compound, symmetry, case, method, remark, result
the reaction RhH(PF3)4* → Rh(PF3)4* + H* on Rh(111) precovered with 5.7 NH per nm², -, 1.57 nm² cell, r²SCAN+rVV10//rev-vdW-DF2, the same calculation in rev-vdW-DF2 missed its lab check on clean surfaces' barriers; an adsorbed state may be short-lived; the slab's lower magnetic state isn't used, "forward barrier E_a,fwd, referenced to the adsorbed reactant 0.08 eV"
orthorhombic Hf0.5Zr0.5O2 sandwiched between W(001) electrodes, -, O atom (bonded to 2 Hf at 2.09 to 2.10 Å and 2 Zr at 2.16 to 2.49 Å; 2.4 Å from the defect's centre; 3.5 Å into the orthorhombic Hf0.5Zr0.5O2 from the electrode's outer plane that the polarization points towards) at an O vacancy (4.1 Å into the orthorhombic Hf0.5Zr0.5O2 from the electrode's outer plane that the polarization points towards) in a stack, r²SCAN ΔSCF, atoms' shifts narrowly missed their lab check; one small model of the interface; the oxide's binding energies are probably too high, "O 1s XPS peak position in binding energy (E_F = 0, calibrated to one measured peak) 531.35 eV"
otherwise adsorbate-free GaP(110), -, "reaction Al(CH3)2* → AlCH3* + CH3* (decomposition of an adsorbed fragment; the group's CH3 moves to a surface Ga atom that is bonded to its site, and its Al atom bonds to a surface P atom that is two bonds from its site) at two bonded surface atoms (Ga-CH3 and P-Al(CH3)2), cell area 1.25 nm²", r²SCAN+rVV10, this method missed its lab check on barriers; the surface rearranged as it relaxed, ΔE‡ from the start of the reaction path 0.39 eV; reverse barrier 0.18 eV
gaseous SnH3(NMe2), -, name: (dimethylamido)trihydridotin, binary-encounter-Bethe (BEB) theory on G0W0 levels//ωB97X-D3(BJ), not checked against measurements, total EI cross section (10 eV) 0.276 Å²; total EI cross section (12 eV) 0.699 Å²; total EI cross section (15 eV) 2.36 Å²; total EI cross section (20 eV) 5.71 Å²; total EI cross section (30 eV) 10.3 Å²; total EI cross section (50 eV) 13.5 Å²
Ru(0001) with no preadsorbed species, -, "band of the C-C stretch of CH3 bonded to C (mixed with the rock of CH3 bonded to C; the highest in wavenumber of 4 such; 2 modes per cell) at the reacting site after the step SiH3(NiPr2) → SiH3* + NiPr2*, 1.0 nm² surface cell", DFT (PBEsol), such values missed their lab check in r2SCAN+rVV10; the product may have lower forms, harmonic vibrational frequency (intensity-weighted average) 1080 cm-1
ordered Hf0.5Zr0.5O2, No. 7, "Ta_Hf, μ_tot(q = -3) = 0 μB, μ_tot(q = -4) = 1 μB", hybrid DFT (HSE06), -, "mass-weighted displacement ΔQ between charge states -3 and -4 7.53 amu^½ Å; max. atomic displacement, -3/-4 0.40 angstrom"
amorphous oxide with a metal composition of In:Ga:Zn = 2:1:1, -, "O atom (bonded to 2 In and 2 Zn; 3.10 Å from the defect) at an O vacancy holding one H (charge +1; as H on metal; the missing O was bonded to 1 In and 2 Ga; nearest metals Ga at 1.7 Å, Ga at 2.2 Å, In at 2.3 Å, In at 3.0 Å and Zn at 3.4 Å)", HSE06 on r²SCAN geometries, such values missed their lab check; a learned potential made the glass, electric quadrupole coupling constant C_Q of the O-17 nucleus 3.46 MHz
elementary step SiH3CH3* → SiH2CH3* + H* on CoSi2(111) (Si termination) with CO pre-adsorbed at 3.6 per nm², -, supercell area of 1.12 nm², RPBE//rev-vdW-DF2, -, "E_TS − E(separately adsorbed products) 0.90 eV; transition-state energy relative to that on the clean surface, both referenced to the gas phase 0.21 eV"